DFT results

| Crystal | System | Functional | Remark | Activation barrier (from the adsorbed state) [eV] | Transition-state energy (relative to the separated reactants) [eV] | Reverse barrier [eV] |
|---|---|---|---|---|---|---|
| (10-10) α-quartz SiO2 bearing 7.6 vicinal OH groups per nm² | etch step (*O)3Si(OH) + H2O(g) → (*O)2Si(OH)2 + *OH (H2O breaking the Si-O back bond, with a neighbouring group of the surface as the proton's relay), simulation cell of 1.31 nm² | RPBE//r²SCAN+rVV10 | r2SCAN+rVV10 missed its lab check on barriers | 2.94 | 2.68 | 0.50 |